First-principles data

r2SCAN predicts that Au₂Zn₃Ga [Pmc2₁] has a mean Bader charge (Au) of -0.91 e, a mean Bader charge (Zn) of 0.43 e and a mean Bader charge (Ga) of 0.52 e.

r²SCAN+U predicts that Ac₂ScVO₆ [P2₁/c] has a mean Bader charge (Sc) of 2.05 e, a mean Bader charge (Ac) of 2.26 e, a mean Bader charge (V) of 1.94 e and a mean Bader charge (O) of -1.42 e.

r2SCAN gives ZrCrAs2 [P-3m1] a mean Bader charge (Zr) of 1.64 e, a mean Bader charge (Cr) of 0.98 e and a mean Bader charge (As) of -1.31 e.

r2SCAN gives TbAu₂Al₂ [P4/nmm] a mean Bader charge (Tb) of 1.67 e, a mean Bader charge (Au) of -2.54 e and a mean Bader charge (Al) of 1.70 e.

r2SCAN gives Sc3MgZr4 [P-1] a mean Bader charge (Sc) of 0.83 e, a mean Bader charge (Mg) of 0.76 e and a mean Bader charge (Zr) of -0.81 e.

r2SCAN predicts that Ti₃Nb₂MoB₄ [Amm2] has a mean Bader charge (Ti) of 1.16 e, a mean Bader charge (Nb) of 0.80 e, a mean Bader charge (Mo) of 0.29 e and a mean Bader charge (B) of -1.34 e.

r2SCAN gives Ta2NbRu [Fm-3m] a mean Bader charge (Ta) of 0.68 e, a mean Bader charge (Nb) of 0.11 e and a mean Bader charge (Ru) of -1.48 e.

r2SCAN predicts that KBeMnS3 [Cmcm] has a mean Bader charge (K) of 0.84 e, a mean Bader charge (Be) of 1.67 e, a mean Bader charge (Mn) of 1.36 e and a mean Bader charge (S) of -1.29 e.

r2SCAN predicts that Li₄Ca₅Pt₄ [I4/m] has a mean Bader charge (Li) of 0.85 e, a mean Bader charge (Ca) of 1.28 e and a mean Bader charge (Pt) of -2.43 e.

r2SCAN predicts that MoPd₂Ag [P4/mmm] has a mean Bader charge (Mo) of 0.75 e, a mean Bader charge (Pd) of -0.40 e and a mean Bader charge (Ag) of 0.04 e.

r2SCAN predicts that BaPtAl₄Ge₂ [R3̄m] has a mean Bader charge (Ba) of 1.22 e, a mean Bader charge (Pt) of -4.06 e, a mean Bader charge (Al) of 1.84 e and a mean Bader charge (Ge) of -2.25 e.

r2SCAN gives KRh(SO₄)₂ [C2/m] a mean Bader charge (K) of 0.91 e, a mean Bader charge (Rh) of 1.58 e, a mean Bader charge (S) of 4.06 e and a mean Bader charge (O) of -1.33 e.

r2SCAN predicts that Zr3RuCu2 [P4/mmm] has a mean Bader charge (Zr) of 1.37 e, a mean Bader charge (Ru) of -1.63 e and a mean Bader charge (Cu) of -1.24 e.

r2SCAN predicts that LaAuAsO [P4/nmm] has a mean Bader charge (La) of 2.01 e, a mean Bader charge (Au) of -0.27 e, a mean Bader charge (As) of -0.39 e and a mean Bader charge (O) of -1.35 e.

r2SCAN gives CaAu₂Ga₃ [C2/m] a mean Bader charge (Ca) of 1.41 e, a mean Bader charge (Au) of -1.14 e and a mean Bader charge (Ga) of 0.29 e.

r2SCAN gives Ba₂TeO₅ [C2] a mean Bader charge (Ba) of 1.63 e, a mean Bader charge (Te) of 3.23 e and a mean Bader charge (O) of -1.30 e.

r²SCAN+rVV10 predicts that TeF4 [P212121] has a mean Bader charge (Te) of 2.81 e and a mean Bader charge (F) of -0.70 e.

r2SCAN predicts that Y₂MgGeO₆ [R3̄] has a mean Bader charge (Y) of 2.24 e, a mean Bader charge (Mg) of 1.75 e, a mean Bader charge (Ge) of 2.55 e and a mean Bader charge (O) of -1.46 e.

r2SCAN gives TlIn(SeO₄)₂ [C2/m] a mean Bader charge (Tl) of 0.89 e, a mean Bader charge (In) of 2.12 e, a mean Bader charge (Se) of 2.99 e and a mean Bader charge (O) of -1.12 e.

r²SCAN+U predicts that A-site-ordered spinel LiFeCr₄O₈ has a mean Bader charge (Li) of 0.90 e, a mean Bader charge (Fe) of 1.85 e, a mean Bader charge (Cr) of 1.85 e and a mean Bader charge (O) of -1.27 e.

r²SCAN+rVV10 gives Sr2Ag3AuSb4 [P-4m2] a mean Bader charge (Sr) of 1.46 e, a mean Bader charge (Ag) of -0.28 e, a mean Bader charge (Au) of -0.66 e and a mean Bader charge (Sb) of -0.35 e.

r2SCAN predicts that LaPt3Al5 [Pnma] has a mean Bader charge (La) of 1.59 e, a mean Bader charge (Pt) of -3.59 e and a mean Bader charge (Al) of 1.84 e.

r²SCAN+rVV10 predicts that La₁₀Os₂Br₁₅ [P1̄] has a mean Bader charge (La) of 1.60 e, a mean Bader charge (Os) of -2.43 e and a mean Bader charge (Br) of -0.74 e.

r2SCAN gives TiPd₆Tl [P4/mmm] a mean Bader charge (Ti) of 1.61 e, a mean Bader charge (Pd) of -0.34 e and a mean Bader charge (Tl) of 0.43 e.